Computed values

Within HSE06, Ti on Zn's site in Zn4SeS3 (space group P-43m) (an ordered alloy) (remark: less sure for a partly filled d or f shell; the host's gap may be too narrow; this method missed its lab check) is found to have an ε(2+/1+) − Ev of 0.53 eV, an Ec − ε(2+/1+) of 2.50 eV, an ε(1+/0) − Ev of 1.73 eV and a donor ionization energy (1+/0) of 1.31 eV.

An In-on-Ti substitution in rutile (TiO₂) was studied in HSE06 (remark: the host's gap is unsure; set by a bond between the host's own atoms, which hardly bind the guest; not checked against measurements), where its ε(1+/1-) − Ev equals 0.50 eV and its Ec − ε(1+/1-) equals 2.92 eV.

A vacancy of O next to a vacancy of O in α-quartz SiO2 (space group P3221) (net spin 0 μB at charge +2 and 1 μB at charge +1) was studied in HSE06 (remark: one charge is never the lowest (negative U); an unsure charge correction), where its ε(2+/1+) − Ev equals 3.59 eV and its Ec − ε(2+/1+) equals 4.24 eV.

Within r²SCAN with HSE06 band edges, an Er-on-Be substitution in bromellite (BeO) (remark: a charge may not be stable; the host's gap may be too narrow; this method missed its lab check; 4f levels left out) is found to have an ε(1-/2-) − Ev of 8.77 eV and an Ec − ε(1-/2-) of 0.80 eV.

an adatom of Au on free-standing monolayer WSe2 (2H) under 2% biaxial tension was studied in HSE06 (remark: such values missed their lab check), where its ε(1+/0) − Ev equals 0.26 eV, its donor ionization energy (1+/0) equals 1.54 eV and its (+1/0) charge transition level relative to the vacuum level equals -5.30 eV.

A Cr-on-Al substitution in luzonite AlGa₃As₄ (space group P4̄3m) (ordered phase of the alloy) was studied in r²SCAN with HSE06 band edges (remark: less sure for a partly filled d or f shell; this method missed its lab check), where its ε(1+/0) − Ev equals 0.42 eV, its donor ionization energy (1+/0) equals 1.25 eV, its acceptor ionization energy (0/1-) equals 0.96 eV and its Ec − ε(0/1-) equals 0.71 eV.

A Zn-on-Al substitution next to an Al monovacancy in w-AlN (μ_tot(q = +1) = 3 μB, μ_tot(q = 0) = 2 μB) was studied in DD-r²SCAN (remark: the same atoms are lower as another defect; the spin is unsure; may be a broken-symmetry spin state), where its ε(1+/0) − Ev equals 1.02 eV and its donor ionization energy (1+/0) equals 5.62 eV.

A Na-on-In substitution in Al₃InAs₄ (space group P4̄3m) (ordered phase of the alloy) was studied in HSE06 (remark: not converged with the cell's size), where its acceptor ionization energy (0/1-) equals 0.58 eV, its Ec − ε(0/1-) equals 1.57 eV, its ε(1-/2-) − Ev equals 0.84 eV and its Ec − ε(1-/2-) equals 1.31 eV.

A Pt-on-Al substitution in Al₃GaP₄ (space group P4̄3m) (ordered phase of the alloy) was studied in G0W0@r²SCAN + r²SCAN relaxation energies (remark: spin-orbit coupling matters here, and is left out; less sure for a partly filled d or f shell; not converged with the cell's size; not checked against measurements), where its ε(1+/0) − Ev equals 0.77 eV.

A Ca-on-Al substitution in AlGa₃P₄ (space group P4̄3m) (ordered phase of the alloy) was studied in HSE06 (remark: not converged with the cell's size; not checked against measurements), where its acceptor ionization energy (0/1-) equals 0.29 eV and its Ec − ε(0/1-) equals 2.00 eV.

Sn on Mo's site beside an adatom of H in free-standing monolayer 2H-MoS2 was studied in r²SCAN+rVV10 + SOC (remark: such values missed their lab check), where its ε(1+/0) − Ev equals 0.16 eV, its donor ionization energy (1+/0) equals 1.57 eV, its (+1/0) charge transition level relative to the vacuum level equals -5.96 eV, its acceptor ionization energy (0/1-) equals 0.95 eV, its Ec − ε(0/1-) equals 0.78 eV and its (0/-1) charge transition level relative to the vacuum level equals -5.17 eV.

A Ge-on-Zr substitution next to a Ta-on-Zr substitution in m-ZrO₂ (most favourable atomic arrangement for each defect charge) was studied in HSE06 (remark: its two charges lie on unlike sites or axes; not checked against measurements), where its ε(1+/1-) − Ev equals 3.68 eV, its pressure dependence of the (+1/-1) level above EV, d(ET − EV)/dP equals 34 meV/GPa and its pressure coefficient of EC − ε(+1/-1) equals -38 meV/GPa.

Within r2SCAN, C on P's site next to P on In's site in zinc-blende InP (space group F-43m) (in its lowest form at each charge) is found to have an ε(1+/0) − Ev of 0.96 eV, a pressure dependence of the (+1/0) level above EV, d(ET − EV)/dP of 35 meV/GPa and a pressure coefficient of EC − ε(+1/0) of 51 meV/GPa.

An Al-on-Si substitution next to the O interstitial in 4H-SiC (most favourable atomic arrangement for each defect charge) was studied in HSE06 (remark: not checked against measurements), where its acceptor ionization energy (0/1-) equals 1.36 eV, its pressure dependence of the (0/-1) level above EV, d(ET − EV)/dP equals 5 meV/GPa and its pressure coefficient of EC − ε(0/-1) equals -3 meV/GPa.

Within HSE06 + a hydrogenic model with r²SCAN's band mass, an Er-on-Mg substitution in ZnMgSe₂ (space group P4̄m2) (ordered phase of the alloy) (remark: the host's gap may be too narrow; this method missed its lab check; 4f levels left out) is found to have an ε(1+/0) − Ev of 2.90 eV and a donor ionization energy (1+/0) of 0.04 eV.

A C-on-As substitution next to a B monovacancy in cubic BAs (most favourable atomic arrangement for each defect charge) was studied in r2SCAN (remark: the spin is unsure; not checked against measurements), where its ε(1-/2-) − Ev equals 0.83 eV, its pressure dependence of the (-1/-2) level above EV, d(ET − EV)/dP equals -2 meV/GPa and its pressure coefficient of EC − ε(-1/-2) equals -5 meV/GPa.

A Sn-on-Zn substitution in cubic ZnS (most favourable atomic arrangement for each defect charge) was studied in r2SCAN (remark: not checked against measurements), where its ε(1+/0) − Ev equals 1.36 eV, its pressure dependence of the (+1/0) level above EV, d(ET − EV)/dP equals 17 meV/GPa and its pressure coefficient of EC − ε(+1/0) equals 42 meV/GPa.

Within HSE06, S site substituted by NO in free-standing 2D 1T-SnS₂ (remark: such values missed their lab check) is found to have an acceptor ionization energy (0/1-) of 1.76 eV, an Ec − ε(0/1-) of 0.76 eV and a (0/-1) charge transition level relative to the vacuum level of -5.68 eV.

Within HSE06, a Sc-on-Hf substitution next to a Ta-on-Hf substitution in m-HfO₂ (most favourable atomic arrangement for each defect charge) (remark: its two charges lie on unlike sites or axes; not checked against measurements) is found to have an ε(1+/0) − Ev of 0.38 eV, a pressure dependence of the (+1/0) level above EV, d(ET − EV)/dP of -3 meV/GPa and a pressure coefficient of EC − ε(+1/0) of 3 meV/GPa.

Within DD-r²SCAN, Fe on Ga's site next to Li on Ga's site in wurtzite GaN (space group P63mc) (in its lowest form at each charge) (remark: the spin is unsure; not checked against measurements) is found to have an acceptor ionization energy (0/1-) of 0.92 eV, a pressure dependence of the (0/-1) level above EV, d(ET − EV)/dP of -4 meV/GPa and a pressure coefficient of EC − ε(0/-1) of 42 meV/GPa.

Within G0W0@r²SCAN + r²SCAN relaxation energies, an Au-on-Ti substitution in TiZrPb₂O₆ (space group R3m) (remark: spin-orbit coupling matters here, and is left out; less sure for a partly filled d or f shell; the host's gap is unsure; not converged with the cell's size; not checked against measurements) is found to have an ε(1-/3-) − Ev of 1.58 eV.

Within r2SCAN, an Co atom dissolved interstitially in amorphous Si₄O₅N₂ (averaged over the lowest-energy site in each cell) (remark: not checked against measurements; a learned potential made the glass) is found to have an ε(2+/1+) − Ev of 0.82 eV.

Within DD-RSH-CAM, an Al-on-Ti substitution in tetragonal TiBaO₃ (space group P4mm) (remark: the perfect host is probably unstable at 0 K; this method missed its lab check) is found to have an ε(1+/1-) − Ev of 1.33 eV and an Ec − ε(1+/1-) of 2.99 eV.

A Li-on-Pb substitution in macedonite (TiPbO₃) was studied in DD-RSH-CAM (remark: a charge may not be stable; set by a bond between the host's own atoms, which hardly bind the guest; this method missed its lab check), where its ε(1+/1-) − Ev equals 0.01 eV and its Ec − ε(1+/1-) equals 3.85 eV.